Compound & System & Method & Remark & ΔE$_{mix}$ vs. isostructural 2D Hf$_3$Se$_5$Te and 2D Hf$_3$S$_5$Te [meV/atom] \\
\hline
Hf$_3$Se$_2$S$_3$Te & 2D form & DFT (r2SCAN) & doubtful: it includes the strain energy of another functional's geometry & -0.982 \\